With WC, we obtain for a thin film exposing the (10-11) face of Mg2LaAs2 (thickness t ≈ 10 Å (ordered-cell indices), Bi substitution at the outermost As sites) a work function of 4.34 eV.

With DFT (r2SCAN), we obtain for MgPt5Ag2 in I4/mmm a lattice constant a of 3.959 Å, a lattice constant c of 16.00 Å, a density of 16.09 g/cm³, a mean distance to the nearest neighbour of 2.762 Å and a shortest distance between two atoms of 2.749 Å.